Hf2SnN [R3m] was studied in r2SCAN+D3(BJ), where its enthalpy of formation equals -1.15 eV atom⁻¹.

CuYSn [P63mc] was studied in PET-OMAD-S (machine-learned potential), where its enthalpy of formation equals -0.67 eV atom⁻¹.